Calculated properties

TiN(100) (clean surface), reaction [C4H9S]* + Zr(NMe2)4 → NMe2* + [C4H9S]Zr(NMe2)3 (Zr(NMe2)4 = tetrakis(dimethylamido)zirconium) at a full inhibitor layer of butanethiol (bound by BuSH → C4H9S* + ½ H2; 5.6 per nm²), less one molecule per cell,, 1.78 nm² periodic slab, gas held at 10 Pa by transition-state theory on optB88-vdW//r2SCAN+rVV10 (remark: not checked against measurements; a higher saddle may lie on the way; from a constrained structure, not a true saddle; the reference layer relaxed to a lower form; with estimated vibrations) => base-10 logarithm of the reactive sticking coefficient, 250 °C -36.2
homogeneous gas reaction MoO2Br2 + NH3 → MoO(NH2)(OH)Br2 (addition route) by transition-state theory with Eckart tunneling on ωB97M-V//ωB97X-D3(BJ) (remark: not checked against measurements; may be far slower at low pressure) => log10 per-collision reaction probability (HPL, 100 °C) -18.4, log10 per-collision reaction probability (HPL, 200 °C) -15.6, log10 per-collision reaction probability (HPL, 300 °C) -13.6, log10 per-collision reaction probability (HPL, 400 °C) -12.2